DFT results

| compound | symmetry | case | theory | Δz of surface Si (positive away from the slab center) [Å] |
|---|---|---|---|---|
| Co4Si | I4/m | (110) surface, ending in half a plane of Si over Co | r2SCAN | -0.24 |